Simulation summary

Q: What does DD-PBE0 on HSE06 geometries give for the N-F pair (N_O–F_O) in anatase TiO₂ (I4₁/amd) (charge +1, spin 1/2, about Cs symmetry, nucleus: Ti with 4 O at 1.85 to 1.93 Å, 1 N at 2.00 Å and 1 F at 2.26 Å, 2.0 Å from the atom with the most spin) (remark: this charge is never the stable one)?
A: The isotropic HFCC of titanium-47 is 4.48 MHz, the dipolar hyperfine constant T for ⁴⁷Ti (A∥ = a_iso + 2T) is 0.24 MHz, the ⁴⁷Ti quadrupolar coupling constant is 37.1 MHz and the atomic spin population (Voronoi partitioning) is -0.020 electrons.